Computed values

2H-tungsten diselenide, V_W / HSE06 / zero-phonon line (ZPL) for electron capture at q = 0 1.00 eV / Franck–Condon shift for electron capture at charge 0 0.09 eV / mean phonon energy ħω for electron capture at q = 0 17 meV / S (Huang–Rhys, lower bound) for e⁻ capture at q = 0 5.1 / classical activation energy for non-radiative electron capture by a centre of charge 0 2.40 eV / peak emission energy E_em for electron capture at charge 0 (if radiative) 0.92 eV
Ca3O4Sr (Pm-3m), V_O, Wyck. 3d, x/a = 0.5, y/b = 0, z/c = 0 / r2SCAN with HSE06 band edges (remark: further charges may be stable) / zero-phonon line (ZPL) for electron capture at q = +2 2.92 eV / Franck–Condon shift for electron capture at charge +2 0.83 eV / mean phonon energy ħω for electron capture at q = +2 50 meV / S (Huang–Rhys, lower bound) for e⁻ capture at q = +2 16.6 / classical activation energy for non-radiative electron capture by a centre of charge +2 1.33 eV / peak emission energy E_em for electron capture at charge +2 (if radiative) 2.10 eV